First-principles data

Task: estimate the HSE06 result for B4WY in P6/mmm, #191.
Answer: theoretical band gap 0.0 eV

Task: estimate the LMBJ result for ordered Mg0.25Zn0.75S0.625Se0.375 in P3m1, #156.
Answer: theoretical band gap 3.1 eV